compound & system & functional & remark & vertical IP [eV] & IP_ad [eV] & electron affinity at the fixed neutral geometry [eV] & EA_ad [eV] & vertical photodetachment energy of the anion [eV] \\
\hline
gaseous GeH2(py) & name: dihydrido(pyridine)germanium & B2GP-PLYP-D3(BJ)//ωB97X-D3(BJ) & not checked against measurements & 7.44 & 6.69 & 0.15 & 0.51 & 0.71 \\